Simulation summary

* ordered Mg0.125Zn0.875Se [F-43m], substitutional Ta on the Zn site, an ordered alloy, on the 4b site with 4 Se neighbours at a mean 2.47 Å: DD-RSH-CAM nearest-neighbour Ta–Se distance, charge state +3 2.41 angstrom, magnitude of the Ta displacement from its lattice site for defect charge +3 0.03 angstrom, nearest-neighbour Ta–Se distance, charge state +2 2.47 angstrom, magnitude of the Ta displacement from its lattice site for defect charge +2 0.02 angstrom, nearest-neighbour Ta–Se distance, charge state +1 2.53 angstrom, magnitude of the Ta displacement from its lattice site for defect charge +1 0.02 angstrom